Simulation summary

r2SCAN meta-GGA run on Ca3MnP3 in Imm2 finished: compression modulus = 58 GPa
r2SCAN meta-GGA run on LaNi3Si2 in P63/mmc finished: CIELAB lightness L* = 75, a* value = 1, CIE b* = 0.00, C* = 1
r2SCAN+rVV10 run on FrZnCmS3 in Cmcm finished: formation energy per atom = -1.7 eV atom⁻¹
r2SCAN meta-GGA run on ZrAgAl in Imma finished: volume per atom = 18 Å3/atom
r2SCAN meta-GGA run on Mg3Ag3Ga8 in Immm finished: ε2^inter(0.5 eV) = 57, ε2^inter(0.75 eV) = 52, ε2^inter(1 eV) = 53, ε2^inter(1.25 eV) = 48, ε2^inter(1.5 eV) = 49, ε2^inter(2 eV) = 42
r2SCAN meta-GGA run on Mg4NiRh3 in R-3m finished: shear modulus = 61.9 GPa, Young's modulus E = 159 GPa, Poisson's ratio = 0.28, mass per unit volume = 6.66 g/cm3, modulus of hydrostatic compression = 121 GPa, A^U = 0.47
r2SCAN meta-GGA run on VRhAl5 in P4/mmm finished: ε2^inter(3 eV) = 15, ε2^inter(5 eV) = 11
r2SCAN+rVV10 run on RbPbIn2Br5 in Cmc21 finished: formation energy per atom = -1.0 eV atom⁻¹
r2SCAN meta-GGA run on ScAu3 in I4/mmm finished: scandium 3d density of states at the Fermi energy per eV per scandium atom = 0.74, gold 5d density of states at the Fermi energy per eV per gold atom = 0.076
r2SCAN+rVV10 run on Y6CuTe5 in C2/m finished: density of states at the Fermi energy including spin-orbit interaction = 0.29 per eV per atom
r2SCAN meta-GGA run on Ba2InHfO6 in Fm-3m finished: Curie temperature (Tc) = 150 K, magnetic transition temperature (MFA) = 182 K, Weiss temperature = 182 K, spin wave (SW) bandwidth WSW = 746 meV
r2SCAN+rVV10 run on CsSrGaS3 in Cmcm finished: me* = 0.43 mₑ
r2SCAN+rVV10 shifted to the HSE06 gap run on RbAgSbCl6 in P312 finished: computed absorption onset energy minus bandgap = 0.04 eV, photon energy hν at the 10 per micron onset of direct absorption = 0.99 eV, α_direct at λ = 589 nm = 0.00 per μm, ideal PCE at 0.5 μm absorber thickness (direct transitions only) = 9.5 %
r2SCAN+U run on LiMn2SnO6 in P1 finished: magnetization = 0.79 T
r2SCAN+rVV10 run on KPb2LaBr8 in P2/m finished: formation energy per atom = -1.6 eV atom⁻¹
r2SCAN+U run on Ce6TaO12 in R-3 finished: occupation n_5d per Ce atom = 1.2, occupied Ce 5d band centre relative to EF = -4.74 eV, occupation n_4f per Ce atom = 1.0, occupied Ce 4f band centre relative to EF = -0.81 eV, occupation n_5d per Ta atom = 2.3, occupied Ta 5d band centre relative to EF = -5.85 eV